First-principles data

Q: What does EAM (force field) give for TaTiW4 (space group C2/m) (+0.8% uniaxial strain along [010])?
A: The ΔE vs. the undeformed cell is 0.879 meV per atom and the σ_uniaxial (tensile > 0) is 2.139 GPa.

Q: What does MACE-MPA-0 (machine-learned potential) give for NbGe2 (space group I4/mmm, No. 139) (biaxially strained by -1.5% in the (001) plane)?
A: The ΔE vs. the undeformed cell is 6.840 meV per atom and the direction-averaged in-plane stress σ_ip (positive for tension) is -4.514 GPa.

Task: estimate the N12 result for Ga3AlAs3Sb (space group R3m, No. 160) (biaxially strained by +1.2% in the (0001) plane).
Answer: ΔE vs. the undeformed cell 2.729 meV per atom and direction-averaged in-plane stress σ_ip (positive for tension) 1.663 GPa

Task: estimate the PBEsol+U result for Zn2Hg2SSe3 (space group P3m1, No. 156) (+2.4% biaxial strain in (0001), no Poisson relaxation).
Answer: ΔE vs. the undeformed cell 10.03 meV per atom and direction-averaged in-plane stress σ_ip (positive for tension) 2.753 GPa